First-principles data

We ran r²SCAN on HSE06 geometries on the V_Al–S_N complex in 2H-aluminium nitride (charge -1, spin 1/2, about C1 symmetry, nucleus: Al with 4 N at 1.87 to 1.89 Å, 1.87 Å from the atom with the most spin) and found that its ²⁷Al CQ is 2.96 MHz and its N↑ − N↓ in the atom's Voronoi cell is -0.003 electrons.

We ran r²SCAN on HSE06 geometries on Zn on Al's site next to Zn on Al's site in alpha-Al2O3 (R-3c) (charge -1, spin 1/2, about C1 symmetry, nucleus: Al with 6 O at 1.86 to 1.97 Å, 1.86 Å from the atom with the most spin) (remark: HSE06, which gave the structure, may spread the hole too far) and found that its ²⁷Al CQ is -1.37 MHz and its N↑ − N↓ in the atom's Voronoi cell is -0.003 electrons.